| Compound | Case | Method | Remark | Energy of the transition state with respect to the separated reactants [eV] | Activation barrier relative to the adsorbed state [eV] | Shift of the transition-state energy by the inhibitor, inhibited less uninhibited surface, each at its best site [eV] |
|---|---|---|---|---|---|---|
| dried non-crystalline SiO2 featuring exposed, strained Si sites and free OH groups at an areal density of 1.4 nm⁻² | reaction Ru(tmm)(CO)3 → Ru(tmm)(CO)2* + CO (Ru(tmm)(CO)3 = tricarbonyl(trimethylenemethane)ruthenium) at a full inhibitor layer of aniline (bound by aniline → C6H6N* + H*; 1.4 per nm²), less one molecule per cell,, 1.45 nm² surface unit cell | optB88-vdW//r²SCAN+rVV10 | not checked against measurements; an unconfirmed saddle; one patch of a glass that a learned potential made; the slab has a lower form | 0.91 | 1.75 | -0.07 |